| compound | symmetry | method | ΔE$_{mix}$ vs. Fm-3m TiC and Fm-3m VC [meV atom⁻¹] |
|---|---|---|---|
| TiVC$_2$ | P4/mmm | GFN1-xTB (tight binding) | -130.1 |
| Ti3VC4 | Pm-3m | RPA@r²SCAN | 3.581 |